DFT results

Task: estimate the rev-vdW-DF2 result for Ru(CH3C(CH)C(CH2)CH3)(CO)3 adsorbed on Ru/Si-terminated CsCl-type RuSi(110).
Answer: net Bader charge on the adsorbate -0.52 e, work function change on adsorption (one adsorbate per 1.7 nm²) -0.21 eV and highest harmonic wavenumber of the adsorbate 3143 cm-1

Task: estimate the rev-vdW-DF2 result for SiCl2I adsorbate on Ni-terminated δ-Ni2Si(100) (lattice axes b < a < c) (remark: a bond is so stretched that an adsorbate may be little more than its pieces; some starts fell apart, so it may be short-lived).
Answer: net Bader charge on the adsorbate -0.05 e, work function change on adsorption (one adsorbate per 1.05 nm²) 0.04 eV and highest harmonic wavenumber of the adsorbate 542 cm-1

Q: What does rev-vdW-DF2 give for cyclo[CH(O)CH2CH2CHCHCH2CH2CH] adsorbed on Ru(0001)?
A: The net Bader charge on the adsorbate is -0.95 e, the work function change on adsorption (one adsorbate per 1.02 nm²) is -1.22 eV and the highest harmonic wavenumber of the adsorbate is 2988 cm-1.

Task: estimate the r2SCAN+rVV10 result for NF3 on clean Cu(111) (molecularly adsorbed at 1.14 per nm²) (remark: at best metastable, as a reacted form is lower in r2SCAN+rVV10).
Answer: net Bader charge on the adsorbate -0.04 e and work function change on adsorption -0.23 eV

Task: estimate the r2SCAN+rVV10 result for AlMe3 adsorbed on dried amorphous SiO2, with strained, exposed Si and 1.4 free OH per nm² (molecularly adsorbed at 0.69 per nm²) (remark: partly dissociated, with a bond stretched by over 18%; one small patch, and a learned potential made the glass; the surface is metastable, as it has a lower form; at best metastable, as a reacted form is lower in r2SCAN+rVV10).
Answer: net Bader charge on the adsorbate 0.17 e and vacuum level shift on adsorption -0.47 eV

Task: estimate the rev-vdW-DF2 result for Rh(211) with adsorbed cyclo-CH(O)CHCH2CHCHCH.
Answer: net Bader charge on the adsorbate -0.56 e, work function change on adsorption (one adsorbate per 1.07 nm²) -0.57 eV and highest harmonic wavenumber of the adsorbate 3065 cm-1

Task: estimate the r2SCAN+rVV10 result for SiMe3(NMe2) adsorbed on 4H-SiC(0001), with one OH on each top Si atom (molecularly adsorbed at 1.02 per nm²) (remark: an idealized termination).
Answer: net Bader charge on the adsorbate 0.05 e and vacuum level shift on adsorption -0.38 eV

Task: estimate the r2SCAN+rVV10 result for adsorbed HI on clean CoSi2(111) with a Si–Co–Si triple layer as the outermost layer (molecularly adsorbed at 0.91 per nm²) (remark: at best metastable, as a reacted form is lower in r2SCAN+rVV10).
Answer: net Bader charge on the adsorbate 0.14 e and work function change on adsorption -0.69 eV

Task: estimate the r2SCAN+rVV10 result for HNMe2 adsorbed on bare rutile TiO2(110) (molecularly adsorbed at 0.87 per nm²).
Answer: net Bader charge on the adsorbate 0.14 e and vacuum level shift on adsorption -0.87 eV

Q: What does r2SCAN+rVV10 give for ZrCl4/monolayer WS2, freestanding (molecularly adsorbed at 0.72 per nm²)?
A: The net Bader charge on the adsorbate is -0.01 e and the vacuum level shift on adsorption is 0.06 eV.

Q: What does r2SCAN+rVV10 give for CoCp(CO)2 adsorbed on β-Si3N4(0001) with 6.0 NH2 and 6.0 NH per nm² (coverage 0.67 per nm², intact)?
A: The net Bader charge on the adsorbate is -0.01 e and the vacuum level shift on adsorption is -0.11 eV.

Task: estimate the r2SCAN+rVV10 result for AlMe3 adsorbed on bare Ti(0001) (molecularly adsorbed at 0.84 per nm²) (remark: the slab's magnetism is unchecked; the slab's magnetism is probably much exaggerated; at best metastable, as a reacted form is lower in r2SCAN+rVV10; some Bader basins are ill defined).
Answer: net Bader charge on the adsorbate -1.89 e

Q: What does r2SCAN+rVV10 give for NO on TiN(111) with θ(O) = 1 ML in the next N lattice positions and θ(H) = 1/3 ML on top of the O (molecularly adsorbed at 1.08 per nm²) (remark: an idealized termination; a bond of the surface opens)?
A: The net Bader charge on the adsorbate is -1.55 e, the work function change on adsorption is 0.51 eV and the magnitude of the adsorbate's Hirshfeld spin moment is 0.00 μB.

Q: What does r2SCAN+rVV10 give for (2,4-dimethylpentadienyl)(ethylcyclopentadienyl)ruthenium adsorbed on bare Co(0001) (coverage 0.68 per nm², intact) (remark: partly dissociated, with a bond stretched by over 18%; at best metastable, as a reacted form is lower in r2SCAN+rVV10)?
A: The net Bader charge on the adsorbate is -0.80 e, the work function change on adsorption is -1.48 eV and the magnitude of the adsorbate's Hirshfeld spin moment is 0.14 μB.

Q: What does rev-vdW-DF2 give for N adatom on Ir(111) already carrying 5.8 NH species/nm² (in-plane cell area 1.03 nm²)?
A: The net Bader charge on the adsorbate is -0.75 e, the work function change on adsorption is 0.05 eV and the highest harmonic wavenumber of the adsorbate is 558 cm-1.

Task: estimate the r2SCAN+rVV10 result for atomic H adsorbed on fluorinated monoclinic ZrO2(001), with 7.5 bridging F per nm² (0.93/nm² coverage).
Answer: net Bader charge on the adsorbate 0.62 e, vacuum level shift on adsorption -0.44 eV and magnitude of the adsorbate's Hirshfeld spin moment 0.00 μB

Task: estimate the rev-vdW-DF2 result for CH3CCHC(CH2)O/NiSi(111) with mixed Ni/Si termination.
Answer: net Bader charge on the adsorbate -2.10 e, work function change on adsorption (one adsorbate per 1.16 nm²) -0.48 eV and highest harmonic wavenumber of the adsorbate 3059 cm-1

Q: What does rev-vdW-DF2 give for CH2CHCHC/MoSi2(110) (tetragonal phase, Mo/Si-terminated)?
A: The net Bader charge on the adsorbate is -2.31 e, the work function change on adsorption (one adsorbate per 1.25 nm²) is -0.23 eV and the highest harmonic wavenumber of the adsorbate is 3041 cm-1.

Task: estimate the r2SCAN+rVV10 result for H2O2 adsorbed on fluorinated β-Ga2O3(010), with 2.9 terminal F and 8.7 bridging F per nm² (coverage 0.73 per nm², intact) (remark: the surface is metastable, as it has a lower form; a bond of the surface opens).
Answer: net Bader charge on the adsorbate 0.08 e and vacuum level shift on adsorption -0.14 eV

Q: What does r2SCAN+rVV10 give for H2 adsorbed on the clean InP(110) surface (molecularly adsorbed at 0.68 per nm²)?
A: The net Bader charge on the adsorbate is 0.00 e and the vacuum level shift on adsorption is -0.06 eV.

Q: What does rev-vdW-DF2 give for CH3CH2CH2 adsorbed on the Mo (110) facet?
A: The net Bader charge on the adsorbate is -0.50 e, the work function change on adsorption (one adsorbate per 1.12 nm²) is -0.63 eV and the highest harmonic wavenumber of the adsorbate is 3016 cm-1.

Q: What does rev-vdW-DF2 give for atomic O adsorbed on Al/Ni-terminated NiAl(110) precovered with 8.5 CO per nm² (in-plane cell area 0.94 nm²) (remark: the surface itself rearranges)?
A: The net Bader charge on the adsorbate is -1.58 e, the work function change on adsorption is 0.03 eV and the highest harmonic wavenumber of the adsorbate is 559 cm-1.

Q: What does rev-vdW-DF2 give for SiOCH(CH3)2 adsorbed on the (131) surface of C54-phase TiSi2 with mixed Si/Ti termination (lattice parameters a < b < c)?
A: The net Bader charge on the adsorbate is -0.35 e, the work function change on adsorption (one adsorbate per 1.11 nm²) is -0.44 eV and the highest harmonic wavenumber of the adsorbate is 3020 cm-1.

Task: estimate the rev-vdW-DF2 result for Nb(CH3O)4 adsorbed on the (10-12) facet of NbSi2 with Si as the terminating layer (remark: some starts fell apart, so it may be short-lived).
Answer: net Bader charge on the adsorbate -1.11 e, work function change on adsorption (one adsorbate per 1.53 nm²) -0.86 eV and highest harmonic wavenumber of the adsorbate 3041 cm-1